DFT results

* LiPt₂ in Fd3̄m: r2SCAN meta-GGA E_form -0.47 eV per atom
* Cu₂Au₅Zn₅ in C2/m: r2SCAN meta-GGA E_form -0.17 eV per atom
* ordered Sc₃Ga₀.₅Al₀.₅ in Pm3̄: r2SCAN meta-GGA E_form -0.25 eV per atom
* LaPd₃P in Aea2: r2SCAN meta-GGA E_form -0.99 eV per atom
* BaTi8O16 in C2/c: r²SCAN+U E_form -3.32 eV per atom
* KCr₂SnO₈ in P1: r²SCAN+U E_form -1.81 eV per atom
* NiCuZn in I4mm: r2SCAN meta-GGA E_form -0.10 eV per atom
* CaCu₂F₁₁ in I4/mcm: r2SCAN meta-GGA E_form -1.74 eV per atom
* Mn₇BO₁₂ in I4₁/acd: r²SCAN+U E_form -2.10 eV per atom
* CoNi in P-3m1: r2SCAN meta-GGA E_form 0.00 eV per atom
* Ru₆SiP₃ in P2₁/m: r2SCAN meta-GGA E_form -0.44 eV per atom
* ZrCoRuGa in F-43m: r2SCAN meta-GGA E_form -0.50 eV per atom
* ordered Zr₀.₅Ti₀.₅Sb₀.₅As₀.₅ in P6₃mc: r2SCAN meta-GGA E_form -0.99 eV per atom
* C₁₈H₁₆FNO₂S₂ in P1̄: r²SCAN+rVV10 E_form -0.15 eV per atom
* NbNi₆Cu₅ in P2/m: r2SCAN meta-GGA E_form -0.01 eV per atom
* Co₄CuAl₁₂ in C2/m: r2SCAN meta-GGA E_form -0.37 eV per atom
* La₃RuSi₂ in Pnma: r2SCAN meta-GGA E_form -0.69 eV per atom
* ordered Zr₀.₇₅Ti₀.₂₅As₀.₅P₀.₅ in P3m1: r2SCAN meta-GGA E_form -1.42 eV per atom
* CaAuAl in Pnma: r2SCAN meta-GGA E_form -0.75 eV per atom
* Hf₃Fe₈Si in R3m: r2SCAN meta-GGA E_form -0.19 eV per atom
* Ba6AgAu3 in P21/m: r2SCAN meta-GGA E_form -0.53 eV per atom
* CuAgAu6 in P4/mmm: r2SCAN meta-GGA E_form -0.04 eV per atom
* BaInSn₄ in F4̄3m: r2SCAN meta-GGA E_form -0.23 eV per atom
* BaRhNpS₃ in P2₁/m: r2SCAN meta-GGA E_form -1.74 eV per atom